SnAl2O5 (space group Cmcm) by B3LYP -> calculated direct band gap 5.529 eV
Zn2Hg2Cd3S7 (space group R3m) by r2SCAN -> ΔE_f -0.67 eV/atom
Sb2S3 (space group Fdd2) by PBEsol -> ΔE_f -0.19 eV/atom; vs experiment: Sb2S3 (amorphous): formation enthalpy -147.3 kJ/mol (298 K, orange)
Sn3Si5GeC3 (space group Cm) by HSE06 -> E_mix (ref. SnGe2C and SnSi2C, both R3m) 18.71 meV per atom